orthorhombic LaGaO3(101) (space group Pnma) / r²SCAN (remark: perhaps lowered by a distortion) / E_surf 1.4 J m-2